Relaxed structures from a DFT study of interstitial Zn in InAlP2 (P-4m2)

They can include metastable forms and reference structures, such as a clean host or a free molecule. Learned potentials proposed many of the starting structures, and made any amorphous part.

A periodic cell (Al12In12P24Zn, charge +2), relaxed in r2SCAN with forces of up to 0.13 eV/Å left:
49
Lattice="-4.0164 -8.0328 -5.6938 4.0164 -8.0328 5.6938 -8.0328 4.0164 5.6938" pbc="T T T"
Zn -4 -8.023 -2.837
Al -6.076 -5.967 -2.835
P -2.017 -12.072 -1.535
P -6.026 -8.037 -1.533
P -1.968 -8.027 -1.528
P -5.998 -4.004 -1.522
P -2.003 -3.99 -1.53
In -7.999 -4.003 0.022
In -4.001 -4.022 0.024
In -8.074 -8.046 0.092
In -4 -8.037 0.142
P 0.011 -14.037 1.554
P -3.997 -10.083 1.582
P 0.004 -10.071 1.577
P -7.985 -6.009 1.565
P -4.003 -5.997 1.594
P 0.006 -5.986 1.579
P -7.992 -2 1.558
P -4.018 -2.012 1.552
P 0.013 -2.023 1.552
Al -6.004 -10.046 2.864
Al -1.998 -10.041 2.875
Al -9.969 -6.075 2.858
Al -6.004 -6.033 2.889
Al -1.999 -6.028 2.879
Al -2.054 -2.073 2.859
Al -6.004 -2.018 2.865
Al -9.967 -1.946 2.852
P -5.962 -12.053 4.145
P -1.989 -8.036 4.149
P 1.978 -8.035 4.125
P -5.959 0.009 4.132
P -5.974 -8.048 4.157
P -6.028 -4.018 4.162
P -2.008 -4.034 4.173
In -8.006 -7.964 5.626
In -7.988 -0.063 5.622
In -3.975 -8.026 5.713
In 0.001 -8.043 5.704
In -4.017 -4.035 5.711
In -0.003 -4.025 5.706
In -7.949 -4.012 5.79
P 0 -6.033 7.234
P -3.997 -6.03 7.26
P -3.99 -2.038 7.268
Al -5.999 -6.023 8.532
Al -1.99 -6.014 8.536
Al -6.003 -2.011 8.54
In -4.005 -4.011 11.262

A periodic cell (Al12In12P24Zn), relaxed in r2SCAN:
49
Lattice="-4.0164 -8.0328 -5.6938 4.0164 -8.0328 5.6938 -8.0328 4.0164 5.6938" pbc="T T T"
Al -6.024 -6.047 -2.859
Al -2.004 -10.05 -2.793
Al -2 -6.01 -2.797
P -5.92 -4.023 -1.61
P -1.997 -3.984 -1.554
P -2.043 -12.077 -1.549
P -6.018 -8.035 -1.533
P -2.022 -8.027 -1.477
In -7.874 -4.043 -0.071
In -0.038 -12.059 -0.005
In -8.008 -8.05 0.034
In 0 -8.013 0.024
In -3.975 -4.009 0.028
In 0.003 -3.987 0.005
In -4.029 -8.03 0.056
Zn -10.125 -4.011 1.375
P -0.025 -14.077 1.528
P -0.035 -10.049 1.526
P -0.035 -5.993 1.542
P -4.037 -10.057 1.586
P -8.004 -6.041 1.577
P -4.02 -6.008 1.579
P -8.005 -2.029 1.565
P -4.018 -2.005 1.573
P -0.029 -1.975 1.552
Al 1.959 -10.055 2.816
Al -2.012 -10.029 2.838
Al 1.958 -6.006 2.822
Al -6.044 -10.057 2.883
Al -6.015 -6.034 2.881
Al -2.02 -6.012 2.867
Al -6.013 -1.998 2.877
Al -2.019 -2.015 2.868
P -2.061 -8.031 4.144
P 1.813 -8.032 4.056
P -6.05 -12.068 4.177
P -6.044 -8.044 4.168
P -6.031 -4.013 4.16
P -2.024 -4.016 4.168
P -6.009 0.001 4.178
In 3.777 -8.038 5.538
In -4.042 -8.041 5.727
In -0.099 -8.033 5.735
In -4.031 -4.02 5.716
In -0.02 -4.022 5.717
P -4.038 -6.024 7.269
P -0.023 -6.022 7.272
P -4.036 -2.024 7.279
Al -2.03 -6.033 8.57

A periodic cell (Al12In12P24Zn, charge +1, atomic moments summing to 0.5 μB), relaxed in r2SCAN:
49
Lattice="-4.0164 -8.0328 -5.6938 4.0164 -8.0328 5.6938 -8.0328 4.0164 5.6938" pbc="T T T"
Zn -4.018 -8.037 -2.855
Al -6.077 -5.984 -2.849
P -2.019 -12.065 -1.562
P -2.035 -4.003 -1.566
P -6.049 -8.034 -1.527
P -1.979 -8.027 -1.534
P -6.023 -4.008 -1.538
In -8.027 -4.016 0.006
In -4.016 -4.015 -0.001
In -4.007 -8.025 0.117
P -0.009 -14.035 1.524
P -8.014 -2.005 1.54
P -4.026 -2.008 1.54
P 0.003 -2.038 1.523
P -4.009 -10.074 1.569
P -0.012 -10.055 1.559
P -8.004 -6.012 1.562
P -4.007 -5.989 1.581
P -0.005 -6.01 1.559
Al -6.023 -10.043 2.847
Al -9.99 -6.066 2.846
Al -2.048 -2.053 2.842
Al -9.997 -1.968 2.835
Al -6.021 -2.016 2.841
Al -2.007 -10.041 2.863
Al -6.015 -6.024 2.869
Al -1.999 -6.027 2.862
P -5.99 -12.059 4.124
P -6 -8.039 4.134
P -2.006 -8.034 4.14
P 1.969 -8.04 4.111
P -6.013 -4.013 4.143
P -6.017 -0.003 4.117
P -2.002 -4.028 4.154
In -8.025 -7.958 5.631
In -8.039 -0.078 5.624
In -4.005 -8.028 5.693
In -0.008 -8.036 5.691
In -7.961 -4.017 5.747
In -4.01 -4.017 5.694
In 0.004 -4.019 5.688
In -4.091 -0.002 5.751
P -4.021 -6.024 7.24
P -0.016 -6.027 7.227
P -4.014 -2.024 7.258
Al -6.028 -6.029 8.521
Al -2.015 -6.028 8.522
Al -6.025 -2.01 8.529
In -4.023 -4.02 11.265

A periodic cell (Al12In12P24Zn), relaxed in r2SCAN:
49
Lattice="-4.0164 -8.0328 -5.6938 4.0164 -8.0328 5.6938 -8.0328 4.0164 5.6938" pbc="T T T"
Al -6.023 -6.076 -2.866
P -2.021 -12.077 -1.595
P -5.984 -8.06 -1.552
P -1.987 -8.049 -1.581
P -6.033 -4.035 -1.536
P -1.961 -4.026 -1.538
In -3.974 -8.055 -0.015
In -7.987 -8.039 0
In -8.092 -4.03 0.025
In -3.992 -4.028 0.103
P 0.023 -14.123 1.497
P -4.013 -10.064 1.53
P 0.006 -10.026 1.494
P 0.013 -6.034 1.543
P -3.987 -6.071 1.565
P -8.017 -6.044 1.565
P -7.989 -2.022 1.566
P -3.976 -1.994 1.572
P 0.021 -2.027 1.55
Zn 0.025 -12.076 2.823
Al -6.015 -10.077 2.826
Al -2.02 -10.033 2.829
Al -10.026 -6.036 2.835
Al -6.007 -6.043 2.842
Al -9.98 -2.053 2.836
Al -1.976 -6.045 2.852
Al -5.99 -2.02 2.856
Al -1.965 -2.028 2.853
P -6.027 -12.087 4.105
P -5.98 -8.066 4.115
P 2 -8.053 4.105
P -1.991 -8.047 4.143
P -5.985 -4.031 4.12
P -1.988 -4.038 4.135
P -5.965 -0.015 4.136
In -8.026 -8.06 5.578
In -8.006 -3.945 5.633
In -8.034 3.903 5.626
In -3.994 -8.063 5.696
In 0.026 -8.052 5.678
In -3.992 -4.033 5.689
In 0.019 -4.043 5.683
In -7.936 -0.012 5.715
P -3.983 -6.043 7.229
P 0.018 -6.049 7.227
P -4.005 -2.023 7.233
Al -1.983 -6.054 8.524
Al -5.981 -6.015 8.516
Al -6.018 -2.037 8.518

A periodic cell (Al12In12P24Zn), relaxed in r2SCAN:
49
Lattice="-4.0164 -8.0328 -5.6938 4.0164 -8.0328 5.6938 -8.0328 4.0164 5.6938" pbc="T T T"
Zn -4.005 -8.03 -2.847
Al -6.051 -5.996 -2.837
P -1.995 -12.052 -1.562
P -2.024 -4.012 -1.564
P -6.042 -8.03 -1.5
P -1.962 -8.021 -1.515
P -6.007 -4.012 -1.523
In -3.977 -12.055 0.006
In -8.009 -4.036 0.029
In -3.993 -4.014 0.011
In -3.993 -8.024 0.122
P 0 -14.019 1.522
P 0.022 -2.05 1.525
P -3.991 -10.074 1.583
P 0.001 -10.029 1.573
P -7.987 -6.023 1.596
P -3.982 -5.989 1.597
P 0.01 -6.035 1.582
P -8.002 -2.014 1.557
P -4.002 -2.012 1.562
Al 2.007 -10.049 2.846
Al -9.998 -1.977 2.846
Al -6.007 -10.044 2.866
Al -1.987 -10.04 2.881
Al -9.981 -6.05 2.862
Al -5.993 -6.022 2.888
Al -1.974 -6.027 2.885
Al -6.007 -2.018 2.854
Al -2.012 -2.036 2.855
P -5.976 -12.065 4.145
P 1.99 -8.043 4.125
P -6.037 -0.016 4.13
P -5.988 -8.035 4.15
P -1.991 -8.035 4.169
P -5.959 -4.011 4.162
P -1.969 -4.022 4.168
In -3.997 -8.033 5.716
In 0.017 -8.042 5.711
In -8.015 -7.937 5.656
In -7.935 -4.012 5.731
In -3.968 -4.002 5.722
In -8.043 -0.099 5.661
In -4.091 0.003 5.747
P -0.004 -6.029 7.246
P -4.012 -6.022 7.256
P -4.001 -2.01 7.286
Al -2.006 -6.039 8.541
Al -6.016 -2.005 8.55
In -4.011 -4.02 11.294

A periodic cell (Al24In24P48Zn, charge +2), relaxed in r2SCAN:
97
Lattice="0 8.0328 11.3876 8.0328 -12.0491 0 8.0328 12.0491 0" pbc="T T T"
In 8.031 -4.009 0.001
In 4.031 0.002 -0.001
In 8.031 0 0
In 12.03 0.003 0
In 8.031 4.013 0.001
P 8.029 -10.02 1.537
P 8.03 -6.034 1.549
P 4.035 -2.011 1.534
P 12.024 -2.011 1.534
P 4.038 2.016 1.533
P 8.031 2.007 1.548
P 12.021 2.017 1.533
P 4.014 6.023 1.547
P 12.045 6.023 1.548
P 8.031 10.038 1.541
P 8.03 -2.004 1.551
P 8.03 6.031 1.553
Al 6.015 -6.017 2.838
Al 10.042 -6.017 2.838
Al 6.03 -2.018 2.847
Al 10.028 -2.019 2.848
Al 6.033 2.022 2.847
Al 10.026 2.021 2.848
Al 2.077 2.085 2.841
Al 13.98 2.085 2.841
Al 6.015 6.019 2.841
Al 10.042 6.018 2.842
Al 5.949 9.975 2.844
Al 10.108 9.973 2.844
Zn 8.03 12.064 2.837
P 6.024 -4.02 4.138
P 10.039 -4.021 4.138
P 2.019 0.004 4.144
P 6.021 0.002 4.124
P 10.041 0.001 4.124
P 14.042 0.006 4.144
P 6.029 4.021 4.139
P 10.034 4.02 4.14
P 2.014 4.04 4.155
P 14.049 4.04 4.154
P 6.02 8.014 4.151
P 10.044 8.013 4.152
In 8.031 -8.012 5.688
In 8.031 -4.012 5.685
In 8.031 0.003 5.688
In 4.034 4.028 5.692
In 8.031 4.012 5.695
In 12.029 4.028 5.692
In 4.003 8.028 5.692
In 8.031 8.017 5.693
In 12.06 8.027 5.692
In 4.105 0.003 5.756
In 11.957 0.004 5.756
In 8.031 12.056 5.84
P 8.03 -6.017 7.24
P 8.03 -2.005 7.233
P 4.014 2.024 7.241
P 8.03 2.001 7.238
P 12.045 2.022 7.242
P 4.023 6.027 7.239
P 8.029 6.018 7.241
P 12.037 6.026 7.24
P 4.021 10.033 7.245
P 12.038 10.031 7.245
P 8.029 10.006 7.266
P 8.03 14.106 7.269
Al 6.024 -2.001 8.522
Al 10.034 -2.002 8.522
Al 6.027 2.02 8.536
Al 10.029 2.019 8.536
Al 2.011 6.018 8.515
Al 6.025 6.022 8.54
Al 10.031 6.022 8.54
Al 14.046 6.018 8.516
Al 6.009 14.061 8.548
Al 10.049 14.061 8.548
Al 6.015 10.041 8.558
Al 10.041 10.04 8.558
P 6.003 0 9.818
P 10.059 -0.001 9.818
P 2.024 4.026 9.831
P 6.029 4.016 9.837
P 10.034 4.016 9.837
P 14.04 4.026 9.831
P 2.05 8.031 9.804
P 6.026 8.03 9.834
P 10.036 8.029 9.835
P 14.012 8.032 9.806
P 6.027 12.057 9.833
P 10.035 12.056 9.832
In 8.032 -4.008 11.228
In 8.031 0.091 11.3
In 8.032 15.985 11.317
In 4.03 4.005 11.385
In 12.033 4.005 11.385
In 4.024 12.064 11.381
In 12.038 12.064 11.38

A periodic cell (Al24In24P48Zn), relaxed in r2SCAN:
97
Lattice="0 8.0328 11.3876 8.0328 -12.0491 0 8.0328 12.0491 0" pbc="T T T"
In 12.002 -0.007 0.001
Zn 1.943 0.01 1.365
P 8.004 -10.037 1.52
P 8.036 -6.021 1.543
P 4.066 -2.036 1.542
P 8.045 -2.003 1.542
P 12.043 -2.006 1.548
P 4.066 2.029 1.539
P 8.043 2.001 1.531
P 12.051 1.999 1.536
P 4.017 6.033 1.546
P 8.033 6.013 1.536
P 12.052 6.006 1.542
P 7.999 10.037 1.527
Al 6.026 -6.033 2.839
Al 10.042 -6.006 2.84
Al 10.042 -2.004 2.848
Al 6.051 2.02 2.847
Al 10.042 1.993 2.83
Al 14.052 2.009 2.839
Al 6.027 6.025 2.839
Al 10.04 6.004 2.83
Al 6.014 10.034 2.848
Al 6.05 -2.023 2.851
Al 2.021 2.043 2.868
Al 10.054 10.022 2.864
P 6.037 -4.031 4.142
P 10.043 -4.008 4.142
P 6.022 0 4.136
P 10.047 -0.001 4.139
P 14.075 0 4.14
P 6.034 4.023 4.143
P 10.041 3.996 4.115
P 14.059 4.011 4.137
P 6.019 8.028 4.14
P 10.04 8.002 4.134
P 1.998 0.01 4.182
P 2.013 4.051 4.151
In 8.028 -8.027 5.692
In 8.038 -4.02 5.698
In 4.013 0.017 5.702
In 8.032 -0.002 5.684
In 12.062 0 5.683
In 4.029 4.025 5.695
In 8.048 4 5.681
In 12.04 3.998 5.67
In 4.019 8.033 5.699
In 8.029 8.023 5.684
In 12.055 8.023 5.679
In 8.04 12.061 5.729
P 8.035 -6.027 7.245
P 8.037 -2.008 7.238
P 4.022 2.02 7.243
P 8.04 1.998 7.236
P 12.048 2.004 7.236
P 4.014 6.024 7.245
P 8.043 6.007 7.219
P 12.032 6.004 7.212
P 4.014 10.046 7.238
P 8.035 10.03 7.229
P 12.037 10.041 7.213
P 8.03 14.079 7.25
Al 6.006 -1.979 8.488
Al 10.044 -2.016 8.538
Al 6.031 2.011 8.528
Al 10.043 1.999 8.535
Al 2.009 6.028 8.545
Al 6.039 5.995 8.5
Al 10.038 6.007 8.525
Al 14.034 5.984 8.49
Al 10.037 10.045 8.522
Al 6.034 10.061 8.502
Al 6.021 14.063 8.529
Al 10.042 14.068 8.536
P 6.11 8.03 9.741
P 13.919 8.026 9.716
P 6.024 -0.001 9.82
P 10.051 -0.006 9.835
P 2.016 4.02 9.842
P 6.038 4.013 9.825
P 10.046 4.008 9.83
P 14.052 4.014 9.829
P 2.01 8.032 9.848
P 10.036 8.026 9.804
P 6.033 12.052 9.815
P 10.046 12.051 9.818
In 15.852 8.031 11.248
In 4.189 8.022 11.326
In 8.031 0.013 11.375
In 4.038 3.996 11.383
In 8.04 4.02 11.383
In 12.049 4.022 11.385
In 8.054 8.031 11.376
In 8.038 12.043 11.37
In 12.049 12.041 11.374
In 4.039 12.064 11.38
In 8.027 16.054 11.38

A periodic cell (Al24In24P48Zn, charge +1, atomic moments summing to 0.5 μB), relaxed in r2SCAN:
97
Lattice="0 8.0328 11.3876 8.0328 -12.0491 0 8.0328 12.0491 0" pbc="T T T"
In 8.03 -4.007 0.008
In 4.022 -0.001 0.003
In 8.035 -0.003 0.003
In 12.041 -0.001 0.007
In 8.031 4.01 0
P 8.031 -10.027 1.53
P 4.032 -2.015 1.541
P 12.029 -2.013 1.545
P 4.032 2.017 1.535
P 8.033 2.005 1.548
P 12.03 2.015 1.54
P 4.011 6.022 1.547
P 12.045 6.025 1.549
P 8.031 10.027 1.533
P 8.028 -6.022 1.552
P 8.033 -2.005 1.557
P 8.028 6.018 1.55
Al 6.018 -6.016 2.84
Al 10.038 -6.016 2.841
Al 6.031 2.014 2.845
Al 2.06 2.067 2.842
Al 14.001 2.06 2.848
Al 6.017 6.015 2.838
Al 10.038 6.015 2.84
Al 5.969 9.991 2.85
Al 10.093 9.988 2.846
Zn 8.021 12.049 2.843
Al 6.029 -2.015 2.85
Al 10.031 -2.012 2.855
Al 10.03 2.011 2.851
P 6.025 -4.019 4.14
P 10.04 -4.018 4.143
P 6.024 0 4.127
P 10.041 0 4.136
P 6.029 4.016 4.136
P 10.036 4.017 4.139
P 14.053 4.035 4.149
P 6.022 8.013 4.147
P 10.044 8.014 4.148
P 2.02 0.004 4.157
P 14.034 0.001 4.168
P 2.012 4.036 4.15
In 8.031 -8.021 5.691
In 8.032 -4.014 5.691
In 4.082 0.002 5.744
In 8.031 0.004 5.69
In 4.03 4.021 5.69
In 8.031 4.014 5.693
In 12.037 4.025 5.69
In 4.01 8.027 5.694
In 8.032 8.021 5.693
In 12.057 8.03 5.693
In 11.98 0.004 5.765
In 8.027 12.055 5.84
P 8.03 -6.021 7.243
P 8.028 -2.006 7.239
P 4.017 2.019 7.246
P 8.028 2.006 7.24
P 4.024 6.02 7.238
P 8.031 6.02 7.244
P 12.037 6.026 7.239
P 12.042 2.033 7.254
P 4.016 10.024 7.253
P 8.026 10.002 7.278
P 12.038 10.03 7.25
P 8.028 14.103 7.283
Al 6.019 -2.003 8.528
Al 10.038 -2.004 8.523
Al 6.025 2.019 8.539
Al 10.032 2.024 8.535
Al 2.015 6.014 8.516
Al 6.024 6.021 8.542
Al 10.035 6.022 8.544
Al 14.045 6.014 8.521
Al 10.053 14.059 8.549
Al 6.011 10.033 8.562
Al 10.042 10.036 8.56
Al 6.005 14.062 8.552
P 6.012 0.004 9.819
P 10.059 0.005 9.805
P 2.031 4.019 9.82
P 6.032 4.017 9.839
P 10.032 4.018 9.841
P 14.039 4.019 9.828
P 2.047 8.029 9.797
P 6.025 8.024 9.843
P 10.043 8.028 9.841
P 14.018 8.028 9.805
P 6.026 12.052 9.832
P 10.04 12.052 9.836
In 8.037 -4.019 11.243
In 8.043 0.07 11.321
In 8.038 15.998 11.324
In 4.027 4.009 11.384
In 12.038 4.011 11.385
In 4.018 12.06 11.377
In 12.048 12.06 11.382

A periodic cell (Al12In12P24Zn, charge +2), relaxed in r2SCAN:
49
Lattice="-4.0164 -8.0328 -5.6938 4.0164 -8.0328 5.6938 -8.0328 4.0164 5.6938" pbc="T T T"
Al -2.017 -10.047 -2.845
Al -6.038 -6.057 -2.846
Al -2.001 -6.051 -2.742
P -2.051 -12.064 -1.576
P -6 -8.053 -1.567
P -5.953 -4.044 -1.581
P -2.004 -8.07 -1.526
P -2 -4.03 -1.518
In -0.118 -11.958 0.002
In -4.019 -8.049 0.007
In -0.003 -8.035 0.021
In -7.894 -4.151 0.006
In -3.997 -4.057 0.038
In 0.008 -4.059 0.022
In -0.11 -0.131 -0.002
P 0.054 -14.079 1.514
P -3.998 -10.059 1.543
P -8.065 -2.032 1.525
P -4.022 -2.03 1.548
P -0.002 -10.027 1.586
P -8.026 -6.104 1.581
P -4.017 -6.068 1.579
P 0.001 -6.046 1.568
P -0.01 -2.062 1.577
Al -6.018 -10.056 2.761
Al 1.999 -10.073 2.872
Al -2.018 -10.049 2.857
Al -6.015 -6.025 2.857
Al -2.003 -6.03 2.853
Al -5.991 -2.025 2.865
Al -2.025 -2.037 2.857
P -1.977 -8.042 4.136
P 1.967 -8.046 4.126
P -6.045 -4.031 4.15
P -2.021 -4.035 4.146
P -6.037 -0.017 4.147
P -6.012 -12.014 4.197
P -6.016 -8.099 4.204
Zn -6.018 -10.056 5.716
In -0.004 -8.047 5.72
In -3.898 -7.933 5.727
In -4.021 -4.015 5.682
In -0.026 -4.026 5.688
In -4 -0.038 5.66
P 0.004 -6.021 7.249
P -4.026 -2.019 7.233
P -4.013 -5.978 7.297
Al -6.023 -2.022 8.532
Al -1.986 -6.054 8.552

A periodic cell (Al12In12P24Zn), relaxed in r2SCAN with forces of up to 0.11 eV/Å left:
49
Lattice="-4.0164 -8.0328 -5.6938 4.0164 -8.0328 5.6938 -8.0328 4.0164 5.6938" pbc="T T T"
Al -2.007 -10.032 -2.848
Al -6.12 -6.036 -2.819
P -2.062 -12.047 -1.565
P -2.026 -8.02 -1.574
P -5.99 -4.009 -1.567
P -1.987 -4.029 -1.589
P -6.041 -8.038 -1.53
In -0.083 -11.998 -0.007
In -4.023 -8.025 0.001
In -7.941 -4.075 0.014
In -3.978 -4.014 -0.022
In -0.056 -0.065 -0.003
In -8.019 -8.049 0.053
P -0.101 -14.063 1.55
P -0.024 -10.009 1.543
P -4.002 -6.006 1.535
P 0.002 -6.019 1.54
P -3.964 -2.008 1.532
P -4.037 -10.033 1.569
P -8.019 -6.03 1.586
P -7.954 -2.002 1.559
P 0.008 -2.042 1.557
Al 1.987 -10.053 2.828
Al -2.023 -10.034 2.838
Al -2.001 -6.005 2.836
Al -5.997 -5.946 2.834
Al -10.05 -2.008 2.791
Al -6.024 -10.045 2.911
Al -5.931 -2.01 2.866
Al -1.992 -2.007 2.855
P -1.979 -8.02 4.114
P 1.995 -8.043 4.111
P -6.007 -12.122 4.164
P -6.029 -7.96 4.154
P -6.012 -3.996 4.16
P -2.025 -4.011 4.151
P -5.987 -0.03 4.163
Zn -6.018 -10.041 5.696
In -3.944 -7.975 5.688
In 0.012 -8.032 5.683
In -8.046 -3.995 5.666
In -4.018 -4.014 5.721
In -0.033 -4.014 5.714
In -8.017 -0.013 5.666
P -0.049 -6.038 7.236
P -4.035 -6.024 7.263
P -3.999 -2.024 7.29
Al -2.031 -6.106 8.538
Al -6.029 -2.009 8.533

A periodic cell (Al12In12P24Zn), relaxed in r2SCAN with forces of up to 0.22 eV/Å left:
49
Lattice="-4.0164 -8.0328 -5.6938 4.0164 -8.0328 5.6938 -8.0328 4.0164 5.6938" pbc="T T T"
Al -5.932 -6.084 -2.898
P -5.926 -8.136 -1.654
P -1.875 -8.099 -1.662
P -1.913 -12.083 -1.617
P -5.982 -4.061 -1.622
P -1.964 -4.061 -1.601
Zn -3.791 -8.85 -0.75
In -7.99 -4.031 -0.068
In -3.983 -4.029 -0.071
In 0.004 -8.034 0.036
In -5.395 -7.83 1.102
P -3.863 -10.092 1.411
P 0.074 -14.099 1.495
P 0.102 -10.071 1.518
P -7.922 -6.041 1.462
P -7.985 -2.036 1.492
P -3.984 -2.037 1.498
P 0.073 -2.04 1.506
P 0.034 -6.025 1.555
P -3.931 -5.849 1.652
Al -9.916 -6.071 2.74
Al -1.908 -10.081 2.777
Al -5.942 -10.019 2.761
Al -1.968 -2.094 2.762
Al -9.983 -2.048 2.789
Al -5.991 -1.996 2.789
Al -1.937 -6.034 2.874
Al -5.968 -5.854 2.955
P -5.962 -12.04 4.057
P -1.947 -8.08 4.096
P 2.073 -8.074 4.109
P -5.939 -8 4.128
P -6.046 0.012 4.055
P -1.923 -4.038 4.151
P -6.015 -3.895 4.206
In 0.06 -8.078 5.647
In -4.059 -0.071 5.572
In -7.956 -8.058 5.659
In -3.941 -8.046 5.668
In 0.117 -4.127 5.65
In -3.952 -4.019 5.668
In -8.013 -0.038 5.664
P 0.076 -6.097 7.217
P -3.946 -6.029 7.197
P -3.984 -2.028 7.211
Al -5.935 -6.059 8.507
Al -1.951 -6.012 8.483
Al -5.973 -2.059 8.504
In -3.939 -4.055 11.33

A periodic cell (Al12In12P24Zn, charge +1, atomic moments summing to 0.5 μB), relaxed in r2SCAN with forces of up to 0.27 eV/Å left:
49
Lattice="-4.0164 -8.0328 -5.6938 4.0164 -8.0328 5.6938 -8.0328 4.0164 5.6938" pbc="T T T"
Al -6.034 -6.026 -2.797
P -6.014 -4.012 -1.55
P -2.001 -12.058 -1.503
P -6.034 -8.046 -1.548
P -2.002 -8.029 -1.534
P -1.991 -4.027 -1.534
Zn -1.897 -14.082 0.022
In -8.036 -8.028 0.01
In -4.021 -8.016 -0.003
In 0.007 -8.018 0.016
In -11.913 -4.125 0.032
In -8.004 -4.021 0.018
In -4.004 -4.034 -0.001
P 0.021 -14.052 1.553
P -4.033 -10.015 1.559
P -0.001 -9.999 1.603
P -8.018 -6.025 1.563
P -4.014 -6.025 1.552
P 0.001 -6.025 1.575
P -8.013 -2.008 1.552
P -4.023 -2.033 1.56
P 0.016 -2.05 1.604
Al -2.031 -10.049 2.849
Al -2.013 -6.024 2.844
Al -2.021 -2.004 2.847
Al 2.019 -10.078 2.863
Al -6.032 -10.036 2.853
Al -10.008 -5.994 2.861
Al -6.01 -6.013 2.85
Al -9.974 -2.012 2.884
Al -6.023 -2.015 2.861
P -5.977 -12.053 4.127
P -5.986 -8.025 4.132
P -2.033 -8.036 4.121
P -2.045 -4.014 4.124
P -6.021 -0.005 4.147
P 2.028 -8.028 4.19
P -6.033 -4.017 4.15
In -0.083 -8.104 5.697
In -4.003 -8.028 5.712
In -7.917 -7.922 5.721
In -4.032 -4.017 5.702
In -0.092 -3.953 5.699
In -8.014 -0.015 5.71
P -0.012 -6.027 7.243
P -4.01 -2.008 7.249
P -4.029 -6.02 7.255
Al -6.016 -2.009 8.515
Al -2.046 -6.038 8.559

A periodic cell (Al12In12P24Zn, charge +2), relaxed in HSE06:
49
Lattice="-4.0164 -8.0328 -5.6938 4.0164 -8.0328 5.6938 -8.0328 4.0164 5.6938" pbc="T T T"
Zn -4 -8.026 -2.836
Al -6.08 -5.96 -2.835
P -2.008 -12.074 -1.533
P -6.026 -8.035 -1.534
P -1.97 -8.03 -1.526
P -6.008 -4.005 -1.516
P -2.004 -3.994 -1.531
In -4.013 -12.054 0.012
In -8.01 -4.006 0.024
In -4.003 -4.018 0.02
In -8.078 -8.045 0.09
In -4.001 -8.033 0.152
P -4.019 -2.01 1.547
P 0.014 -14.04 1.554
P -3.995 -10.077 1.579
P 0.006 -10.064 1.574
P -7.987 -6.014 1.56
P -3.999 -5.992 1.588
P 0.008 -5.996 1.573
P -7.992 -1.999 1.552
P 0.014 -2.024 1.555
Al -6.004 -10.045 2.863
Al -1.996 -10.042 2.879
Al -9.963 -6.083 2.86
Al -6.002 -6.029 2.883
Al -1.996 -6.029 2.879
Al -2.06 -2.078 2.861
Al -6.004 -2.017 2.864
Al -9.957 -1.946 2.854
P -5.97 -12.055 4.142
P 1.984 -8.037 4.129
P -5.972 0.006 4.141
P -5.983 -8.044 4.155
P -1.991 -8.036 4.152
P -6.018 -4.017 4.162
P -2.004 -4.035 4.175
In -8.005 -7.96 5.632
In -7.999 -0.068 5.629
In -3.981 -8.023 5.709
In 0.003 -8.04 5.702
In -4.01 -4.029 5.713
In -7.937 -4.014 5.787
P -0.001 -6.03 7.231
P -3.998 -6.027 7.256
P -3.992 -2.031 7.265
Al -5.998 -6.025 8.536
Al -1.991 -6.019 8.537
Al -6.004 -2.014 8.543
In -4.003 -4.016 11.257

A periodic cell (Al12In12P24Zn, charge +1, net moment 1 μB), relaxed in HSE06:
49
Lattice="-4.0164 -8.0328 -5.6938 4.0164 -8.0328 5.6938 -8.0328 4.0164 5.6938" pbc="T T T"
Zn -4.018 -8.036 -2.855
Al -6.08 -5.978 -2.851
P -2.016 -12.065 -1.558
P -2.029 -4.005 -1.558
P -6.052 -8.032 -1.529
P -1.98 -8.028 -1.529
P -6.026 -4.006 -1.536
In -8.029 -4.015 0.008
In -4.018 -4.014 0
In -4.012 -8.027 0.125
P -0.007 -14.034 1.52
P -8.015 -2.003 1.536
P -4.027 -2.009 1.536
P 0.002 -2.038 1.521
P -4.01 -10.072 1.567
P -0.008 -10.051 1.552
P -8.006 -6.016 1.555
P -4.007 -5.99 1.574
P -0.005 -6.013 1.555
Al -6.025 -10.041 2.848
Al -9.987 -6.07 2.847
Al -2.053 -2.058 2.843
Al -9.993 -1.963 2.837
Al -6.021 -2.019 2.843
Al -2.005 -10.04 2.861
Al -6.015 -6.022 2.865
Al -1.999 -6.027 2.862
P -5.994 -12.058 4.126
P -6.004 -8.035 4.135
P -2.006 -8.034 4.143
P 1.972 -8.041 4.111
P -6.011 -4.015 4.148
P -6.019 -0.006 4.119
P -2.003 -4.029 4.158
In -8.024 -7.956 5.632
In -8.034 -0.081 5.627
In -4.005 -8.026 5.693
In -0.005 -8.039 5.69
In -7.957 -4.015 5.749
In -4.009 -4.018 5.699
In 0.005 -4.019 5.689
In -4.092 -0.004 5.748
P -4.021 -6.025 7.237
P -0.018 -6.029 7.222
P -4.015 -2.02 7.254
Al -6.027 -6.032 8.523
Al -2.015 -6.03 8.524
Al -6.025 -2.01 8.53
In -4.024 -4.021 11.26
